Compound & Symmetry & Method & Result \\
\hline
monoclinic CuIn3Sn & C2/m & r2SCAN meta-GGA & free-carrier plasma frequency 6.66 eV; Fermi velocity v_F (rms) 10.3 ×10⁵ m/s; product of electrical resistivity ρ and carrier mean free path λ 12.0 ×10⁻¹⁶ Ω m²; lowest Drude plasma frequency 6.17 eV; ħω_p (max) 6.99 eV; ρ_0λ along the best axis 10.8 ×10⁻¹⁶ Ω m² \\
triclinic C9H9ClN4O & P-1 & r2SCAN+rVV10 & shortest H–N bond length 1.02 Å; shortest C–H bond length 1.08 Å; shortest C–O bond length 1.23 Å; shortest C–N bond length 1.30 Å; C–C nearest-neighbor distance 1.39 Å; shortest C–Cl bond length 1.74 Å \\